r²SCAN with HSE06 band edges gives germanium incorporated on the aluminum sublattice in normal spinel magnesium aluminate (remark: the host's gap may be too narrow; this method missed its lab check) a (1+/1−) charge transition level above the VBM of 5.46 eV and a (1+/1−) charge transition level below the CBM of 1.72 eV. CCSD(T)//ωB97X-D3(BJ) gives the gas-phase ligand-exchange reaction HfI4 + Al(CH3)3 → Hf(CH3)I3 + Al(CH3)2I (remark: not checked against measurements) a ΔrH(298 K) of 15.4 kJ mol⁻¹. scalar-relativistic LDA predicts that an isolated pair of neutral B and Pt atoms (lowest electronic state found, relative to the separate atoms) (remark: not checked against measurements; lacks spin-orbit coupling, which matters here) has an interatomic potential energy U(r) at r = 0.8 Å of 113.8 eV, an interatomic potential energy U(r) at r = 0.9 Å of 63.84 eV, an interatomic potential energy U(r) at r = 1 Å of 34.63 eV, an interatomic potential energy U(r) at r = 1.1 Å of 17.25 eV, an interatomic potential energy U(r) at r = 1.2 Å of 6.735 eV and an interatomic potential energy U(r) at r = 1.3 Å of 0.341 eV. r²SCAN+rVV10 gives BuPO3H2 adsorbed on hydroxylated monoclinic ZrO2(-111), with 4.5 bridging OH per nm² (coverage 0.75 per nm², intact) (remark: at best metastable, as a reacted form is lower in r2SCAN+rVV10) a net Bader charge of the adsorbate of -0.05 e and a VL shift upon adsorption of -0.17 eV. r²SCAN predicts that LaIr2As2 [P4/nmm] (r2SCAN structure) has a ⟨vF⟩ of 4.71 ×10⁵ m/s. HSE06 predicts that an oxygen–nitrogen defect pair (O_i–N_i) in silicon (charge 0, spin 1/2, about Cs symmetry, nucleus: Si with 1 O at 1.64 Å, 1 N at 1.74 Å and 2 Si at 2.32 to 2.33 Å, 2.94 Å from the atom with the most spin) (remark: this charge is never the stable one) has an integrated spin magnetization in the atom's Voronoi volume of 0.013 electrons, a local s-channel spin population (PAW-sphere projection) of 0.003 electrons and a p-projected spin magnetization within the atom's PAW sphere of 0.006 electrons. r²SCAN+rVV10 predicts that a 5-layer stack of WS2 in AbA BcB AbA BaB CbC stacking (sites lettered from the bottom, anions in capitals) (remark: not checked against measurements) has a site-averaged electrostatic potential difference φ_5 − φ_4 (layers indexed bottom to top) of 46.9 mV and a net electron transfer from layer 4 to the overlying layer 5 of -1.65 ×10¹² cm⁻². HSE06 on r²SCAN geometries predicts that an In atom (bonded to 6 O; 3.54 Å from the defect) at interstitial H (charge +1; as a hydroxyl; nearest metals In at 2.4 Å, In at 2.8 Å, In at 2.8 Å, In at 2.9 Å and Ga at 3.0 Å) in amorphous 4:1:1 indium-gallium-zinc oxide (remark: such values missed their lab check, which had only other elements; a learned potential made the glass) has a nuclear quadrupole interaction constant C_Q(¹¹⁵In) of 236 MHz.